First-principles data

DFT (PBEsol) run on Ga2Al2As3P (Cmm2) (remark: without LO-TO splitting) finished: highest-frequency Γ mode without LO–TO splitting = 403 cm⁻¹
PET-OMat-S (machine-learned potential) run on AuGaSe2 (P42/m) (remark: without LO-TO splitting) finished: highest-frequency Γ mode without LO–TO splitting = 270 cm⁻¹